DFT results

Be2Zn3STe4 (space group R3m) by DFT-HSE06 => calculated E_g^dir 1.874 eV, m_h* (harmonic average over directions) 0.296 m_0